Formula & Space group & Case & Theory & Result \\
\hline
TaTi2SiC4 & P3m1, trigonal & -0.8% uniaxial strain along [0001] & OFR2 & DOS within ~0.2 eV of EF 0.271 states/eV per atom; E(ε) − E(0) 0.596 meV atom⁻¹; uniaxial normal stress (compression negative) -1.657 GPa \\
AgSc4Zr & P4/mmm, tetragonal & - & HSE12s & DOS within ~0.2 eV of EF 0.960 states/eV per atom \\
NbCu4 & I4/m, tetragonal & - & TM & DOS within ~0.2 eV of EF 0.650 states/eV per atom \\
Cu2CdSnSeTe3 & Cm, monoclinic & +3% uniaxial strain along [010] & PBEsol & DOS within ~0.2 eV of EF 0.053 states/eV per atom; E(ε) − E(0) 4.345 meV atom⁻¹; uniaxial normal stress (compression negative) 1.661 GPa \\
Zr2GaC & R3m & - & rMS-RPBEl & DOS within ~0.2 eV of EF 0.332 states/eV per atom; Fermi velocity averaged over the Fermi surface 5.025 10⁵ m/s \\
Cd4SnSe5 & I4/mmm, tetragonal & - & r²SCAN & DOS within ~0.2 eV of EF 0.119 states/eV per atom \\
Nb3Ru & Fm-3m, cubic & at 10 GPa & PBEsol & DOS within ~0.2 eV of EF 0.515 states/eV per atom; Fermi velocity averaged over the Fermi surface 5.797 10⁵ m/s \\
EuAgSeF & P4/nmm, tetragonal & +3% uniaxial strain along [110] & r²SCAN & DOS within ~0.2 eV of EF 2.374 states/eV per atom; electron spin polarization in an energy window around EF 99.33 %; highest spin magnetic moment among all atomic sites 6.809 μ_B; E(ε) − E(0) 3.581 meV atom⁻¹; uniaxial normal stress (compression negative) 1.866 GPa \\
YScB4 & Immm, orthorhombic & - & mBEEF & DOS within ~0.2 eV of EF 0.292 states/eV per atom \\
MgTiCu4In2 & P4/mmm, tetragonal & - & SCAN & DOS within ~0.2 eV of EF 0.315 states/eV per atom \\
Cd2Ag3 & Immm, orthorhombic & - & PBEsol & DOS within ~0.2 eV of EF 0.261 states/eV per atom \\
Sc3Se2S & Immm, orthorhombic & - & LDA & DOS within ~0.2 eV of EF 0.498 states/eV per atom \\
Ta2AlC MAX phase & - & -3% biaxial strain in the (11-20) plane & HSE06 & DOS within ~0.2 eV of EF 0.254 states/eV per atom; E(ε) − E(0) 32.86 meV atom⁻¹; average of the two in-plane principal stresses (tension taken as positive) -12.68 GPa \\
Ta3Pt4Cu & Pmmm, orthorhombic & - & r²SCAN+SOC & DOS within ~0.2 eV of EF 0.555 states/eV per atom \\
W2B & I4/mcm & -0.75% biaxial strain in the (110) plane & MS2 & DOS within ~0.2 eV of EF 0.564 states/eV per atom \\
SrMgGa2Al & I-4m2 & - & PBEsol & DOS within ~0.2 eV of EF 0.280 states/eV per atom; GH 41.92 GPa; polycrystalline Young's modulus (Hill) 99.68 GPa; c11 96.00 GPa; c12 34.91 GPa; c13 27.81 GPa \\